Simulation summary

Formula & Space group & Theory & Result \\
\hline
monoclinic SnRbPSe4 & P21/m, no. 11 & r2SCAN+rVV10 & shortest P–Se bond length 2.20 Å; shortest Sn–Se bond length 2.89 Å; shortest Rb–Se bond length 3.43 Å \\
Ca2IrPd3As4 & P-4m2 & r2SCAN & shortest Pd–As bond length 2.42 Å; shortest Ir–As bond length 2.52 Å; shortest Ca–Pd bond length 3.26 Å \\
monoclinic Nb2CrTe4 & C2/m, no. 12 & r2SCAN & shortest Nb–Te bond length 2.75 Å; shortest Cr–Te bond length 2.77 Å \\
C24H27N3O8SZn & P1 & r2SCAN+rVV10 & shortest H–O bond length 0.98 Å; shortest N–H bond length 1.02 Å; shortest H–C bond length 1.08 Å; shortest C–O bond length 1.25 Å; dNN(C–C) 1.34 Å; shortest N–C bond length 1.34 Å \\
Cs4AuF & Cmcm & r2SCAN & shortest Cs–F bond length 2.80 Å; shortest Cs–Au bond length 3.62 Å \\
rhombohedral CaPuB2O6 & R-3, no. 148 & r2SCAN+U & shortest B–O bond length 1.38 Å; shortest Pu–O bond length 2.26 Å; shortest Ca–O bond length 2.37 Å \\
tetragonal CuAgTl2Cl6 & I4/mmm, no. 139 & r2SCAN+U+rVV10 & shortest Cu–Cl bond length 2.28 Å; shortest Ag–Cl bond length 2.42 Å; shortest Tl–Cl bond length 3.45 Å \\
Rb2YPuS4 & P2/m & r2SCAN+rVV10 & shortest Y–S bond length 2.76 Å; shortest Pu–S bond length 2.81 Å; shortest Rb–S bond length 3.29 Å \\
triclinic C14H15ClHg2I2N2OS & P-1, no. 2 & r2SCAN+rVV10 & shortest H–C bond length 1.08 Å; shortest N–C bond length 1.28 Å; dNN(C–C) 1.38 Å; shortest O–S bond length 1.52 Å; shortest Hg–C bond length 2.05 Å; shortest Hg–Cl bond length 2.35 Å \\
trigonal U2HgI6 & P-31m, no. 162 & r2SCAN+rVV10 & shortest U–I bond length 3.14 Å; shortest Hg–I bond length 3.63 Å \\
VFe14Ga & Cmmm & r2SCAN & dNN(Fe–Fe) 2.45 Å; shortest Fe–Ga bond length 2.49 Å; shortest V–Fe bond length 2.49 Å \\
Ca2Ni3PtSb4 & P-4m2 & r2SCAN & shortest Ni–Sb bond length 2.47 Å; shortest Pt–Sb bond length 2.64 Å; shortest Ca–Ni bond length 3.32 Å \\
Ba2AgGe3 & Fddd & r2SCAN & dNN(Ge–Ge) 2.50 Å; shortest Ag–Ge bond length 2.62 Å; shortest Ba–Ge bond length 3.42 Å \\
orthorhombic Ni9Sr2Ge & Cmmm, no. 65 & r2SCAN & dNN(Ni–Ni) 2.41 Å; shortest Ni–Ge bond length 2.43 Å; shortest Sr–Ni bond length 2.89 Å \\
monoclinic Np2AgK3S6 & C2/m, no. 12 & r2SCAN+rVV10 & shortest Np–S bond length 2.71 Å; shortest Ag–S bond length 2.84 Å; shortest K–S bond length 3.08 Å \\
monoclinic K2N2Se & C2/c, no. 15 & r2SCAN+rVV10 & dNN(N–N) 1.11 Å; shortest K–N bond length 2.85 Å; shortest K–Se bond length 3.36 Å \\